First-principles data

We ran PBEsol on TiSi4TaC6 [P3m1, No. 156] ((10-10) biaxial strain, ε∥ = +2.4%, ε⊥ = 0) (remark: doubtful: the average over energy may be far from the value at the Fermi level itself, and can even change the other way) and found that its DOS near EF (about ±0.4 eV) is 0.186 states/eV per atom.
When NbNi2 [Cmcm, No. 63] is calculated with r2SCAN+rVV10, the DOS near EF (about ±0.4 eV) is 0.592 states/eV per atom.
We ran LDA on Mg2NbPb [C2/m, No. 12] and found that its DOS near EF (about ±0.4 eV) is 0.704 states/eV per atom.
We ran PBEsol on CsCl-type CaPd [Pm-3m, No. 221] and found that its DOS near EF (about ±0.4 eV) is 0.376 states/eV per atom.
We ran PBEsol on WGe5C6 [C222, No. 21] (P = 6 GPa) and found that its DOS near EF (about ±0.4 eV) is 0.324 states/eV per atom.
When GdLaON [P2/m] is calculated with WC, the DOS near EF (about ±0.4 eV) is 0.317 states/eV per atom, the spin polarization near the Fermi level is -18.95 % and the maximum local spin moment is 6.889 μ_B.
When Sn4Cd2SeTe5 [P3m1, No. 156] (cell parameters taken from Sn4Ge2SeTe5) is calculated with LDA, the DOS near EF (about ±0.4 eV) is 0.226 states/eV per atom.
We ran r2SCAN on Hf3ZrNb2N6 [P-6m2, No. 187] and found that its DOS near EF (about ±0.4 eV) is 0.331 states/eV per atom.
We ran WC on C2GeSi9 [P3m1, No. 156] and found that its DOS near EF (about ±0.4 eV) is 0.124 states/eV per atom.
We ran WC on In2Ge2Ga2TeSe5 [Amm2, No. 38] and found that its DOS near EF (about ±0.4 eV) is 0.281 states/eV per atom.
When Nb6Pt3CuNi2 [C2/m] (at 5 GPa) is calculated with rev-vdW-DF2, the DOS near EF (about ±0.4 eV) is 0.672 states/eV per atom.
When B6C [R-3m] is calculated with BEEF-vdW, the DOS near EF (about ±0.4 eV) is 0.152 states/eV per atom.
We ran r2SCAN on CoAg7 [Fmmm, No. 69] and found that its DOS near EF (about ±0.4 eV) is 0.306 states/eV per atom and its maximum local spin moment is 2.057 μ_B.
When Ca4Ir2Pt2C3N [Fmmm] (on the lattice of Sr4Ir2Pt2C3N) is calculated with PBEsol, the DOS near EF (about ±0.4 eV) is 0.372 states/eV per atom.
When SnP2 [Pa-3, No. 205] is calculated with PBEsol, the DOS near EF (about ±0.4 eV) is 0.235 states/eV per atom.
We ran r2SCAN on MgCu4P2 [P4_2/mnm, No. 136] ((001) biaxial strain, ε∥ = -2.4%, ε⊥ = 0) and found that its DOS near EF (about ±0.4 eV) is 0.133 states/eV per atom, its ΔE vs. the undeformed cell is 13.54 meV/atom and its average of the two in-plane principal stresses (tension taken as positive) is -7.100 GPa.
We ran PBEsol on Mo5W [Cmmm, No. 65] and found that its DOS near EF (about ±0.4 eV) is 0.613 states/eV per atom and its maximum phonon frequency at Γ (simulation cell) is 258.1 cm-1.
We ran r2SCAN on CuNiCrS4 [I222] and found that its DOS near EF (about ±0.4 eV) is 0.554 states/eV per atom.
When Ta2Pd3 [Fmmm, No. 69] is calculated with HSE06, the DOS near EF (about ±0.4 eV) is 0.523 states/eV per atom.
When Zr3Ti2Ag [P4/mmm, No. 123] is calculated with LDA, the DOS near EF (about ±0.4 eV) is 1.180 states/eV per atom.
When Y4Ag3AuTe2 [Imm2] is calculated with PBEsol, the DOS near EF (about ±0.4 eV) is 0.880 states/eV per atom, the maximum phonon frequency at Γ (simulation cell) is 223.4 cm-1 and the mixing energy relative to Y2Ag2Te and Y2Au2Te in the P-6m2 structure is -3.289 meV/atom.
When Ce2FeCo3P4 [C222, No. 21] is calculated with PBEsol+SOC, the DOS near EF (about ±0.4 eV) is 1.383 states/eV per atom, the maximum local spin moment is 0.633 μ_B, the largest single-atom μ_orb (magnitude) is 0.043 μ_B and the mixing energy relative to CeFe2P2 and CeCo2P2 in the I4/mmm structure is 11.77 meV/atom.
We ran PBEsol on Zr4V3CrGe4 [C2/m] and found that its DOS near EF (about ±0.4 eV) is 0.529 states/eV per atom.
We ran optB88-vdW on Co3NiSi8 [Pm-3m] (+4.5% biaxial strain in the (110) plane, other dimensions held) and found that its DOS near EF (about ±0.4 eV) is 0.366 states/eV per atom, its ΔE vs. the undeformed cell is 52.35 meV/atom and its average of the two in-plane principal stresses (tension taken as positive) is 12.24 GPa.
We ran r2SCAN+SOC on PtIn2 [Fm-3m] (remark: doubtful) and found that its DOS near EF (about ±0.4 eV) is 0.329 states/eV per atom.
We ran PBEsol on WMoC2 [P-6, No. 174] and found that its DOS near EF (about ±0.4 eV) is 0.218 states/eV per atom.
When WTiZrSnS8 [P-1, No. 2] is calculated with SG4, the DOS near EF (about ±0.4 eV) is 0.354 states/eV per atom.
We ran r2SCAN on Nb3Ir [Pm-3n, No. 223] and found that its DOS near EF (about ±0.4 eV) is 0.680 states/eV per atom.
We ran LDA on LiAgO [Cmmm, No. 65] and found that its DOS near EF (about ±0.4 eV) is 0.098 states/eV per atom.
When Ta4W4CuRu [Cmmm, No. 65] is calculated with SOGGA11, the DOS near EF (about ±0.4 eV) is 0.679 states/eV per atom and the mixing energy relative to Ta2W2Ru and Ta2W2Cu in the I4/mmm structure is 8.090 meV/atom.
When Ti8Mo2NiPt [I4/mmm, No. 139] is calculated with HSE06, the DOS near EF (about ±0.4 eV) is 0.983 states/eV per atom and the maximum phonon frequency at Γ (simulation cell) is 297.3 cm-1.
We ran HISS on Pd10ZnHg [C2/m] and found that its DOS near EF (about ±0.4 eV) is 0.691 states/eV per atom.